Simulation summary

trigonal CoLaPoO6 (space group P312), (11-20) face, 10.4 Å thick; HSE06 hybrid DFT; largest single-site spin moment (m_max) 1.365 μ_B
ordered InTe0.5Se0.5, 2D slab; HSE06 hybrid DFT; computed max. energy gap near EF 1.951 eV; computed E_LUMO − E_HOMO 1.951 eV